formula; space group; functional; remark; energy relative to the composition-weighted average of InTeI and GaTeI in their C2/m forms [meV atom⁻¹]
InGaTe2I2; P1, triclinic; optB86b-vdW; doubtful: it includes the strain energy of another functional's geometry; 8.833